## MgZn5Se6 [R3, rhombohedral]
DFT-PBE results
electron effective mass m*: 0.11 m0

## ditantalum pentoxide [Cm, monoclinic], [100], [010] shear strain component = +4.5%
DFT (LDA) results
remark: doubtful: the differences between the cells may be largely numerical noise or rounding
electron effective mass m*: 2.25 m0

## B6P5N [Cm, monoclinic], [100], [010] shear strain component = +1.5%
DFT-PBEsol results
remark: doubtful
electron effective mass m*: 0.34 m0

## Al2PAs [P3m1]
DFT-r2SCAN results
electron effective mass m*: 0.36 m0

## cubic PbZrO3 [Pm-3m]
MS2 results
electron effective mass m*: 0.26 m0

## ordered PbZr0.5Ti0.5O3 [R3m, rhombohedral], under biaxial strain of +1% in the (0001) plane
DFT-PBE results
remark: doubtful
electron effective mass m*: 1.68 m0

## rock salt strontium monotelluride [Fm-3m, cubic], under biaxial strain of +0.8% in the (001) plane
PBEsol+SOC results
remark: doubtful
electron effective mass m*: 0.34 m0

## Ba2PbAs2 [Cmc2_1, orthorhombic]
DFT-r2SCAN results
electron effective mass m*: 0.37 m0

## Sc3Ga3AlN7 [Cm, monoclinic]
DFT-r2SCAN results
electron effective mass m*: 0.47 m0

## In4Ga2Se5S, sheet, biaxial in-plane strain ε = +1.5%
DFT-PBEsol results
electron effective mass m*: 0.17 m0

## ordered Ge2.5Si0.5N4 [R-3m, rhombohedral], under biaxial strain of +3% in the (0001) plane
DFT-PBE results
electron effective mass m*: 0.19 m0

## Mg3BiH3 [Pm-3m, cubic]
DFT-PBEsol results
electron effective mass m*: 0.20 m0

## Mg3AlGaO6 [R3m, rhombohedral]
mBJ results
electron effective mass m*: 0.46 m0

## W2MoS5Se [Cm], -1% uniaxial strain along [010]
GFN1-xTB (tight binding) results
electron effective mass m*: 0.92 m0

## Cs2LiLuCl6 [R-3m, rhombohedral]
rSCAN results
electron effective mass m*: 1.17 m0

## Al3PAs2 [P3m1]
DFT-PBE results
electron effective mass m*: 0.33 m0